Simulation summary

| compound | space group | case | method | remark | result | experiment |
|---|---|---|---|---|---|---|
| NiPdTe | P4/nmm, no. 129 | - | RPBE | +2.06 eV on another face | DFT (RPBE) adsorption energy for N* 2.27 eV | - |
| Li12Fe4SbO3(HPO4)3(PO4)4(OH) | P1 | gap: own, wavelength: 589, thickness: 500 | r2SCAN+U | - | calculated offset of the absorption edge above Eg 0.08 eV; calculated Kane parameter Ep for the transition across the lowest direct bandgap 0.00 eV; real part of the complex refractive index at 589 nm 1.77; birefringence at 589 nm 0.108 | - |
| Ba7TiTa8O16N8 | Pm, no. 6 | - | r²SCAN | - | E_f -2.53 eV per atom | - |
| Ta2NiGa3 | P63/mmc, no. 194 | - | r²SCAN | - | cell volume per atom 14.4 A^3/atom | - |
| CdSb2 | I4122 | interstitial F | a hydrogen-like model (on r2SCAN+rVV10's band mass) | a hydrogen-like estimate | donor ionisation energy (EC − ED) 0.00 eV; deepest defect energy level (above the VBM or below the CBM, whichever is closer) 0.00 eV | - |
| CrO2 | Pnma, no. 62 | - | r2SCAN+U | - | magnetic moment per atom 0.67 μB/atom | CrO2 (P42/mnm): saturation moment per atom = 0.677 μB (extrapolated to 0 K) |
| HfMoP | P-62m, no. 189 | (10-11)-oriented surface | r²SCAN | - | surface formation energy 2.65 J m-2 | - |
| Sc5Ge4 | Pnma, no. 62 | - | r2SCAN+rVV10 | - | cell volume per atom 19.6 A^3/atom | - |
| Bi2Ru2O7 pyrochlore | - | (111)-oriented surface | r²SCAN | - | surface formation energy 1.03 J m-2 | - |
| HfTa2N4 | Cmcm | (023) surface | BEEF-vdW, on RPBE's structures | - | H adsorption energy (BEEF-vdW) -0.99 eV | - |
| X2 phase Y2SiO5 | - | (10-1)-oriented surface | r²SCAN | - | surface formation energy 1.10 J m-2 | - |
| Li3PS4 | I-42m, no. 121 | - | HSE | - | calculated minimum direct band gap 4.05 eV | - |
| SnGe7Si16S48 | C2, no. 5 | (201)-oriented surface | r²SCAN | perhaps lowered by a distortion | surface formation energy 0.34 J m-2 | - |
| RbSnS4 | P21/c, no. 14 | - | r2SCAN+rVV10 | - | ε_static (point-charge screening) 9.2 | - |
| Hf2Ti3N5 | R-3m, no. 166 | - | r²SCAN | - | cell volume per atom 10.4 A^3/atom | - |
| V4SiC3 | P63/mmc | (10-10) surface | r²SCAN | - | surface formation energy 1.72 J m-2 | - |